{"formula": "the gas-phase silylation NiCl2 + Si2H6 → Ni(SiH3)Cl + SiH3Cl", "xc": "r²SCAN-D4//ωB97X-D3(BJ) (ωB97X-V for some structures)", "remark": "not checked against measurements; the saddle lies below the separated products", "enthalpy barrier at 298 K with respect to the free reactants on the triplet potential energy surface [kJ mol⁻¹]": 16.8}
{"formula": "the gas-phase reaction SbH3 + H2O → SbH2(OH) + H2", "xc": "r²SCAN-D4//PBE0-D3(BJ)", "remark": "not checked against measurements; the barrier from the reactants' complex may be much higher", "single-step enthalpy of the transition state relative to separated reactants at 298 K [kJ mol⁻¹]": 150.5}
{"formula": "gas-phase reaction HfCp2Cl2 + HF → HfCpFCl2 + CpH", "xc": "CCSD(T)//PBE0-D3(BJ)", "remark": "not checked against measurements; the barrier from the reactants' complex may be much higher", "single-step enthalpy of the transition state relative to separated reactants at 298 K [kJ mol⁻¹]": 93.0}
{"formula": "gas-phase reaction Ti(OEt)4 → TiH(OEt)3 + MeCHO", "xc": "ωB97M(2)//PBE0-D3(BJ)", "remark": "not checked against measurements; the saddle lies below the separated products", "one-step activation enthalpy at 298 K [kJ mol⁻¹]": 203.6}
{"formula": "gas-phase reaction HCl + SiF(OSiH3)3 → HF + SiCl(OSiH3)3", "case": "second reactant: a molecular model of a fluoride; surface modeled: silica", "xc": "CCSD(T)//ωB97X-D3(BJ)", "remark": "not checked against measurements", "activation enthalpy at 298 K relative to the separated reactants on the singlet surface [kJ mol⁻¹]": 171.8}
{"formula": "gas-phase reaction MoOCl4 + Si(OCH3)(OSiH3)3 → MoO(OSi(OSiH3)3)Cl3 + CH3Cl", "case": "second reactant: a molecular model of a methoxy group; surface modeled: silica", "xc": "PW6B95-D3(BJ)//ωB97X-D3(BJ)", "remark": "not checked against measurements", "activation enthalpy at 298 K relative to the separated reactants on the singlet surface [kJ mol⁻¹]": 168.5}
{"formula": "gas-phase reaction Ti(NMe2)3(NEt2) → Ti(NHEt)(NMe2)3 + C2H4", "xc": "CCSD(T)//PBE0-D3(BJ)", "remark": "not checked against measurements", "one-step activation enthalpy at 298 K [kJ mol⁻¹]": 266.7}
{"formula": "gas-phase reaction SiMe3(NHSiMe3) + NH3 → SiMe2(NH2)(NHSiMe3) + CH4", "xc": "PBE0-D3(BJ)", "remark": "not checked against measurements; the barrier from the reactants' complex may be much higher", "single-step enthalpy of the transition state relative to separated reactants at 298 K [kJ mol⁻¹]": 193.3, "entropy of activation at 298 K and 1 bar (elementary step, from separated reactants) [J/(mol K)]": -156}
{"formula": "the gas-phase protolysis Co(CH2CHCH2)(CO)3 + CH3OH → Co(CH3O)(CO)3 + CH3CHCH2", "xc": "ωB97M-V//ωB97X-D3(BJ)", "remark": "this method missed its lab check on activation energies", "enthalpy barrier at 298 K with respect to the free reactants on the triplet potential energy surface [kJ mol⁻¹]": 98.1}
{"formula": "the gas-phase reaction Sc(OiPr)3 + NH3 → Sc(NH2)(OiPr)2 + iPrOH", "xc": "r²SCAN-D4//PBE0-D3(BJ)", "remark": "not checked against measurements; the saddle lies below the separated products; the reactants first form a complex; the barrier from the reactants' complex may be much higher", "single-step enthalpy of the transition state relative to separated reactants at 298 K [kJ mol⁻¹]": -34.9}
{"formula": "gas-phase reaction Si(NEtMe)4 → Si(NHMe)(NEtMe)3 + C2H4", "xc": "ωB97M(2)//PBE0-D3(BJ)", "remark": "not checked against measurements", "one-step activation enthalpy at 298 K [kJ mol⁻¹]": 286.1}
{"formula": "gas-phase reaction SbH2Me → SbH + CH4", "xc": "r²SCAN-D4//PBE0-D3(BJ)", "remark": "not checked against measurements; the products need a change of spin", "one-step activation enthalpy at 298 K [kJ mol⁻¹]": 176.6}